3C-GaP, As substituting for P, neutral by GGA-PBEsol → separation between the arsenic atom and each of its 4 nearest gallium atoms 2.43 angstrom, As–Ga bond-stretching stiffness for each of the 4 Ga atoms closest to As 6.7 eV/Å²
wurtzite GaN, As substituting for N, charge +1, 1 unpaired electron by GGA-PBEsol (remark: rough, as its electronic state depends on the k-points) → nearest-neighbor As–Ga distance 2.27 angstrom, As–Ga distance (2nd to 4th nearest Ga atoms) 2.27 angstrom
β-Ga2O3 (C2/m), As substituting for O, threefold (two tetrahedral Ga neighbors) O site, charge -1, As relaxed off the site by r²SCAN → closest As···Ga contact distance among Ga atoms adjacent to As or to its site before relaxation 2.24 angstrom, As–Ga stretching force constant for the nearest Ga among the neighbors of As and of its initial site 14.3 eV/Å², interatomic distance from As to each of its 2nd to 3rd nearest Ga among the neighbours of As and of its original site 2.25 angstrom, As–Ga bond-stretching force constant k (2nd–3rd closest Ga among the neighbours of As and of its original site) 13.3 eV/Å²